DFT results

| Crystal | Space group | Case | Functional | Remark | Total spin-up minus spin-down population of the Hf atoms [electrons] | Total spin-up minus spin-down population of the Mg atoms [electrons] | Total spin-up minus spin-down population of the O atoms [electrons] | Total spin-up minus spin-down population of the Ta atoms [electrons] |
|---|---|---|---|---|---|---|---|---|
| monoclinic HfO2 | P21/c | pair made of a magnesium dopant on a hafnium site and a tantalum dopant on a hafnium site, q = 0, S = 1/2, approximately C1 symmetry | r²SCAN on HSE06 geometries | this charge is never the stable one | -0.03 | 0.00 | 1.04 | 0.00 |